Q: What does HSE12s give for wolframite TaInO₄ (P2/c)?
A: The theoretical band gap is 5.74 eV.

Task: estimate the HSE03 result for the Cu-Ag-Zn compound Cu₂AgZn (P4/mmm).
Answer: theoretical band gap 0.00 eV

Q: What does DFT (PBEsol) give for Ba2Au3Ge (Pmm2)?
A: The elastic-constant Debye temperature T_D is 154.6 K.

Task: estimate the DFT (PBEsol) result for the La-Co-Ni-Ga compound LaCoNiGa₅ (Imm2).
Answer: v_L (polycrystal) 4.743 km/s, polycrystalline transverse sound velocity 2.628 km/s and elastic-constant Debye temperature T_D 342.6 K

Q: What does r2SCAN meta-GGA give for Al₂CO (P4̄m2)?
A: The c13 is 126.6 GPa, the c33 is 179.9 GPa, the c44 is 148.5 GPa, the VRH Poisson's ratio is 0.238, the v_L (polycrystal) is 9.954 km/s and the polycrystalline transverse sound velocity is 5.834 km/s.

Q: What does DFT-LDA give for L21 Ru₂TiGe?
A: The density of states within about 0.2 eV of the Fermi energy is 0.051 states/eV per atom.

Q: What does DFT (PBEsol) give for magnesium rhodium silicide (MgRh₂Si) (P4/mmm)?
A: The orientationally averaged ρλ figure of merit is 13.72 10⁻¹⁶ Ω m², the resistivity–mean free path product in the basal plane is 18.07 10⁻¹⁶ Ω m², the ρ_0λ along c is 9.257 10⁻¹⁶ Ω m², the VRH Poisson's ratio is 0.305, the v_L (polycrystal) is 5.670 km/s and the polycrystalline transverse sound velocity is 3.002 km/s.

Task: estimate the HSE06 hybrid DFT result for Cd3Hg2Zn3S8 (P3m1) (at 1.5 GPa).
Answer: lowest zone-center optical phonon frequency (negative if imaginary) 18.42 cm⁻¹